compound & symmetry & case & theory & remark & result \\
\hline
amorphous In-Zn oxide (In:Zn = 1:3) & - & Zn atom (neighbours O at 1.93, 1.94 and 2.04 Å; H at 1.59 Å; nearest metal Zn at 2.64 Å; 1.59 Å from the defect) at an O vacancy holding two H (charge 0; as two H on metals; the missing O was bonded to 2 In and 2 Zn; nearest metals Zn at 1.9 Å, Zn at 2.3 Å, In at 2.4 Å, In at 2.6 Å and Zn at 2.7 Å) & HSE06 ΔSCF on r²SCAN geometries & not checked against measurements; a learned potential made the glass; includes a lasting rearrangement of the glass & Zn 2p core-level binding energy shift relative to the Zn average in the defect-free film 0.14 eV \\
gaseous LaCp2 & - & name: bis(cyclopentadienyl)lanthanum & ωB97M-V//ωB97X-D3(BJ) & a ground state's spin is unsure; spin-contaminated & La 5d weight in the excess-electron MO of the relaxed anion 54 %; La 6s weight in the excess-electron MO of the relaxed anion 34 %; C 2p weight in the excess-electron MO of the relaxed anion 7 %; proportion of the additional electron's orbital in the relaxed negative ion not described by the free atoms' occupied shells 5 %; RMS radius of the excess-electron orbital in the relaxed anion 2.5 Å \\
zinc-blende SiGe & F-43m & P on Ge's site next to a vacancy of Si, an ordered alloy, in its lowest form at each charge & r²SCAN & not checked against measurements & V_rel (q = 0) -16.6 Å3; (dE_f/dε_∥)_min over orientations, (001) biaxial strain, tension positive, q = 0 78 meV/%; upper bound over defect orientations of the formation energy change per unit tensile biaxial strain in the (001) plane, defect charge 0 186 meV/%; strain sensitivity of the defect formation energy under [110] uniaxial tensile stress, signed minimum over orientations (q = 0) -3 meV/%; strain sensitivity of the defect formation energy under [110] uniaxial tensile stress, signed maximum over orientations (q = 0) 183 meV/% \\
Si(100)(2×1) with two H atoms per dimer (one on each Si) & - & etch step (*O)(*Si)(*SiH)SiF + HF(g) + H2O(g) → (*O)(*SiH)SiF2 + *SiH + H2O(g) (HF breaking the Si-Si back bond, with H2O as the proton's relay; O inserted in one of its back bonds), lateral cell size: 1.18 nm² & r²SCAN+rVV10 & the saddle covers only a later part of the step; so low a frequency is only rough & transition-state imaginary frequency ν‡ (lower limit) 70 cm-1 \\
reaction Ir(acac)(CO)2* → Ir(CH3C(O)CC(CH3)O)(CO)2* + H* on Ir(211) & - & acac: acetylacetonate & rev-vdW-DF2 & - & d(C–H) at the transition state for the bond being cleaved 1.52 Å; ν‡ (magnitude of the imaginary frequency, fixed slab) 783 cm-1; net Bader charge on the adsorbate in the activated complex -0.28 e; ΔZPE‡ (forward) -0.18 eV \\
4H-SiC & - & Os-on-Si substitution (Os(Si)), cubic-like Si lattice site (k), N↑ − N↓ = 1 at charge +1 and 0 at charge 0 (moments in μB), local-minimum but not lowest-energy structure at charge 0 & r²SCAN & from an extrapolated curve; such barriers missed their lab check, and real ones can be far lower & classical barrier for hole capture at charge state 0 (configuration-coordinate diagram) 0.40 eV \\
bare W(110) slab & - & C atom (in C2H6Al; bonded to 3 H and Al, and to W of the surface) of the adsorbed product of the step AlMe3 → AlMe2* + Me*, coverage 0.88 × 10¹⁴ cm⁻² & RPBE ΔSCF on r²SCAN+rVV10 geometries & not checked against measurements; the product may have lower forms & C 1s XPS chemical shift vs. gas-phase Al(CH3)3 (its C bonded to 3 H and Al), corrected by adding the work function of the surface without the adsorbate -1.25 eV \\
reaction 1/2 [Cu(iPr-amd)]2(g) + 3 AlH3(N(CH3)3)(g) → CuAl2(s) + AlH2(iPr-amd)(g) + 3 N(CH3)3(g) + 7/2 H2(g) & - & iPr-amd: N,N'-diisopropylacetamidinate & ωB97M(2) with measured sublimation enthalpies and rev-vdW-DF2's formation energy of the solid & the same calculation in ωB97M-V missed its lab check & heat of reaction at 298 K (ΔH) -0.86 eV \\
I-atom loss on electron ionization of gaseous SiH2FI (products: SiH2F⁺ + I + 2 e⁻) & - & - & CCSD(T)//ωB97X-D3(BJ) & not checked against measurements & minimum energy thermochemically required for the reaction at 0 K 11.29 eV \\
the gas-phase dissociation BMe(OiPr)⁻ → B(OiPr) + CH3⁻ & - & - & ωB97M-V//ωB97X-D3(BJ) & not checked against measurements & D(0 K) 2.43 eV \\
amorphous In-Ga-Zn oxide (In:Ga:Zn = 1:1:4) & - & O atom (bonded to 1 In, 1 Ga and 2 Zn; 3.01 Å from the defect) at an O vacancy (charge 0; the missing O was bonded to 1 In, 1 Ga and 1 Zn; nearest metals Ga at 1.4 Å, In at 1.8 Å, Zn at 2.5 Å, In at 3.5 Å and In at 3.5 Å) & LAK on r²SCAN geometries & such values missed their lab check; a learned potential made the glass & C_Q (e²qQ/h) of ¹⁷O 1.95 MHz \\
β-Si3N4 & P63/m & interstitial Rh, net spin 2 μB at charge +1 and 1 μB at charge 0 & DD-r²SCAN & such values missed their lab check & vertical emission energy for radiative electron capture at charge state +1 2.23 eV; Franck-Condon photoionization energy for electron release from charge 0 4.21 eV; Eem^vert (h⁺ capture, initial q = 0) 2.74 eV; vertical photoionisation energy for hole release from charge state +1 4.72 eV \\
subsurface hydrogen occupying an interstitial position in Si-terminated TaSi2(10-12) & - & H: 1.0 at./nm², strongest-binding site ≤ 2.15 Å deep & rev-vdW-DF2 & - & H height above the topmost atoms of the clean surface -1.35 Å; minimum H–Si interatomic distance 1.65 Å; minimum H–Ta interatomic distance 1.97 Å; net Bader charge of H -0.58 e \\
orthorhombic (Pca2_1) Hf0.5Zr0.5O2(111) ferroelectric capacitor with Ru(0001) electrodes at zero bias & - & abrupt monodomain MFM stack, ordered alloy of 6 cation layers, hcp Ru strained to the ferroelectric, 1/4 additional O per terminal cation at the top electrode, P taken relative to cubic fluorite and pointing away from that electrode & TASK on r²SCAN+rVV10 geometries & not checked against measurements & Ez in the film (+z along the out-of-plane polarization) 1.1 MV/cm \\
isolated slab with 6 metal-atom layers built from bulk ferroelectric Pca21 HfO2 in the (001) orientation & - & polar axis c, with 1 × (O²⁻ added on the positive face and O²⁻ taken off on the negative face) per 26 Å² cell, faces named by its polarization as cut & r²SCAN on r²SCAN+rVV10 geometries & not checked against measurements; the film left that phase as it relaxed, and what it became depends on the search & surface excess energy per unit area relative to the parent crystal, averaged over both sides 1.569 J m-2; ΔE_tot w.r.t. the bulk P21/c phase 489.4 meV per cation; vacuum level step across the film (positive-polarization side minus negative-polarization side) 0.00 eV \\
gas-phase dissociative electron attachment e⁻ + Al(CH2tBu)Cl2 → Al(CH2tBu)Cl + Cl⁻ & - & - & r²SCAN-D4//ωB97X-D3(BJ) & not checked against measurements & minimum energy thermochemically required for the reaction at 0 K 1.43 eV \\